Computed values

crystal; space group; system; method; electron affinity [eV]; measured
wurtzite zinc telluride; -; (10-10)-oriented surface, 14.8 Å thick layer; PBE+D3(BJ); 3.47; ZnTe (zincblende, F-43m): electron affinity 3.53 eV
CuSbS₂ (copper antimony disulfide); Pnma, No. 62; (100)-oriented surface, 12.0 Å thick layer; DFT-PBEsol; 4.85; CuSbS2 (Pnma): electron affinity 3.43 eV (XPS)